copper indium hafnium selenide CuInHfSe3 in Cmcm, no. 63; r2SCAN shifted to the HSE06 gap; refractive index in the long-wavelength limit: 3.36; ε∞: 11.3; refractive index at a wavelength of 589 nm: 3.91; birefringence in the long-wavelength limit: 0.193; Δn(589 nm): 0.620; direct absorption edge (α = 1 μm⁻¹): 1.24 eV